Calculated properties

Ti2NbVO8(100) surface (#44) (9.8 Å film) was studied in r²SCAN, where its total magnetic moment per atom equals 0.17 μB/atom.
Within HISS, SrCuMnSe3(010) surface (#11) (5.9 Å film) is found to have a total magnetic moment per atom of 0.67 μB/atom.
Within PBEsol, MgSnCoF6(11-20) surface (#149) (5.3 Å film) is found to have a total magnetic moment per atom of 0.33 μB/atom.
The (010) surface of MnFe4Ni (Amm2) (5.7 Å film) was studied in LDA, where its total magnetic moment per atom equals 2.12 μB/atom.
Fe4Pt3Pd2(001) surface (#12) (7.7 Å film) was studied in BEEF-vdW, where its total magnetic moment per atom equals 1.62 μB/atom.
Within r²SCAN, the (11-20) surface of GdPtP (P-6m2) (10.3 Å film) is found to have a total magnetic moment per atom of 2.37 μB/atom.
Within HSE12s, MnCu3Al6(11-20) surface (#156) (6.1 Å film) is found to have a total magnetic moment per atom of 0.40 μB/atom.
Within PBEsol+SOC, YTi2Ga2(100) surface (#139) (4.0 Å film) is found to have a total magnetic moment per atom of 0.51 μB/atom.
The (010) surface of Ba2NiB2O6 (C2/m) (7.9 Å film) was studied in r²SCAN, where its total magnetic moment per atom equals 0.18 μB/atom.
Within HISS, Ni5Ge(010) surface (#65) (5.2 Å film) is found to have a total magnetic moment per atom of 0.63 μB/atom.
CrIr4(001) surface (#87) (5.7 Å film) was studied in r²SCAN, where its total magnetic moment per atom equals 0.37 μB/atom.
Within r²SCAN, the (101) surface of V2MnRu3 (P4/mmm) (11.3 Å film) (remark: not the ground state) is found to have a total magnetic moment per atom of 0.89 μB/atom.